compound; space group; case; theory; remark; result
cubic Mg3IrO6; Ia-3; -; r2SCAN; -; "shear elastic modulus 78 GPa; Young's modulus 200 GPa"
cubic VCoSb; F-43m; -; r2SCAN+rVV10; -; average volume per atom 16.2 Å^3/atom
monoclinic Mn2WO6; Cm; -; r2SCAN+U; -; net magnetisation per magnetic atom with non-collinear spins allowed 4.00 μ_B
tetragonal Y2IrO5; P-4m2; -; r2SCAN; the magnetic order is undecided; "largest local moment 0.50 μ_B; saturation magnetic polarisation Js 0.11 T; absolute value of the spin polarization at EF 99 %; magnetic energy difference ΔE = E_other − EFM (lowest-energy other order) 0.0 meV per magnetic atom"
rhombohedral BaSiF6; R-3m; -; derived from diffusion Monte Carlo on cohesion (with LDA's fixed nodes) and from the RPA on formation and cohesion (on r2SCAN's orbitals); -; RPA underbinding in the cohesive energy 0.26 eV per atom
monoclinic Ag4CdFe2HfO8; C2/m; -; r2SCAN; -; "density ρ 7.30 g/cc; formation energy with respect to competing phases 57 meV per atom; cohesive energy (E_coh) 4.58 eV per atom"
hexagonal HfTaFe6; P-6m2; -; r2SCAN; -; "largest local moment 2.66 μ_B; saturation magnetic polarisation Js 1.34 T; absolute value of the spin polarization at EF 9 %; magnetic energy difference ΔE = E_other − EFM (lowest-energy other order) 55 meV per magnetic atom"
Al4Ge3SiSe4; P3m1; -; r2SCAN+rVV10; -; ΔEf -0.56 eV per atom
orthorhombic BaHf5Sn3; Cmcm; -; r2SCAN; -; average volume per atom 27.2 Å^3/atom
rhombohedral HfNbFe3Rh; R3m; -; r2SCAN; -; magnetic moment per atom 0.00 μB/atom
rhombohedral BiSiTe3; R-3; -; r2SCAN+rVV10; -; "shear elastic modulus 13 GPa; Young's modulus 34 GPa"
Mg2CoSe3; Pmn21; -; r2SCAN+rVV10; -; theoretical smallest valence-to-conduction band separation at the same k-point 0.85 eV
trigonal MgNiGe3As4; P3m1; -; r2SCAN+rVV10; -; theoretical band gap 0.00 eV
orthorhombic LiBaInP2; Pmc21; -; HSEsol; -; ΔEf -0.85 eV per atom
orthorhombic Ba2Fe2O5; Ama2; -; HSE06; -; theoretical band gap 3.13 eV
monoclinic Pb3TiO4; P21/m; NSP calculation; r2SCAN+U+rVV10; -; ΔEf -1.91 eV per atom
(1 0 0)-oriented triclinic SrCeEuYBi2Au2O12 surface; P1; -; r2SCAN; may be polar; E_surf 0.79 J/m2
monoclinic Bi3InTe6; C2/m; -; r2SCAN+rVV10; -; average volume per atom 36.0 Å^3/atom
orthorhombic WMo2B2; Cmmm; -; r2SCAN; -; K0 326 GPa
Al2MoBO6; Pnma; -; r2SCAN+U; -; average volume per atom 9.2 Å^3/atom
monoclinic AuAlSi2; C2/m; -; r2SCAN; -; average volume per atom 18.7 Å^3/atom
CdZnGe2As2P2; C2; -; r2SCAN+rVV10; -; K0 74 GPa
Sn4GeS10; R-3m; -; r2SCAN+rVV10; -; vacuum-level shift from one side of a freestanding layer to the other 0.00 eV
trigonal LuMgTiH7; P-3; -; r2SCAN+rVV10; -; "density ρ 5.12 g/cc; formation energy with respect to competing phases 80 meV per atom; cohesive energy (E_coh) 3.23 eV per atom; total DOS at the Fermi energy 0.07 per eV per atom"
orthorhombic BaSrGa2Se5; Pbca; -; r2SCAN+rVV10; -; "density ρ 5.11 g/cc; formation energy with respect to competing phases 16 meV per atom; cohesive energy (E_coh) 4.14 eV per atom"
orthorhombic MgB2C2; Pbcn; -; r2SCAN+rVV10; -; K0 166 GPa
trigonal Li2CoN; P-3m1; j: 0.45, double counting: fixed, bands: r2scan, kelvin: 600; r2SCAN+DMFT at 600 K with J = 0.45 eV and a fixed double counting, paramagnetic; -; "energy gap from paramagnetic DMFT 0.0 eV; largest long-lived local moment along one axis in paramagnetic DMFT 0.60 μ_B; maximum DMFT instantaneous local moment √⟨m_z²⟩ 1.44 μ_B"
monoclinic PbFe2O4; P21; -; HSE06; -; ΔEf -1.55 eV per atom
orthorhombic TiIr2O6; Cmmm; -; r2SCAN; the magnetic order is undecided; "largest local moment 0.14 μ_B; saturation magnetic polarisation Js 0.06 T; absolute value of the spin polarization at EF 6 %; magnetic energy difference ΔE = E_other − EFM (lowest-energy other order) 1 meV per magnetic atom"
orthorhombic GaTi3O6; Pmma; -; r2SCAN+U; -; average volume per atom 11.4 Å^3/atom
orthorhombic CaRhGa2; Cmcm; -; r2SCAN; -; average volume per atom 19.0 Å^3/atom
orthorhombic NbWS4; Pmma; -; r2SCAN+rVV10; -; magnetic moment per atom 0.00 μB/atom